Simulation summary

As-doped Σ5 (310)[001] symmetric tilt grain boundary of bcc Mo (ground-state solute position, one solute per 0.78 nm² of boundary) was studied in DFT-r2SCAN, where its solute-to-nearest-Mo distance for the As solute equals 2.53 angstrom, its Q_Bader(As solute) equals -0.86 e and its volume of the Voronoi polyhedron around the As solute equals 16.2 Å³.